First-principles data

The (C_{O}–Sn_{Hf}) defect complex in m-HfO2 (charge +1, spin 1/2, on the O site with 3 Hf at a mean 2.08 Å, about C1 symmetry, nucleus: Hf with 6 O at 2.04 to 2.17 Å and 1 C at 2.33 Å, 2.33 Å from the atom with the most spin) was studied in DFT-HSE06 (remark: this charge is never the stable one; the isotropic part lacks core polarization), where its principal ¹⁷⁷Hf hyperfine value (smallest in size) equals -3.56 MHz, its principal ¹⁷⁷Hf hyperfine value (middle in size) equals -6.14 MHz and its principal ¹⁷⁷Hf hyperfine value (largest in size) equals 26.1 MHz.